Simulation summary

| Crystal | Space group | Method | Remark | Enthalpy of formation [eV per atom] |
|---|---|---|---|---|
| Sn3Ge2 | Imm2 | N12 | doubtful: it includes the strain energy of another functional's geometry | 0.1 |
| Ti4NbCo5 | P4/mmm | GGA-PBEsol | - | -0.4 |
| Ca2Fe2Ge2N | C2/m | HSE | doubtful: it includes the strain energy of another functional's geometry | -0.1 |
| Cs4K4TeSe3 | I4mm | r²SCAN | - | -1.3 |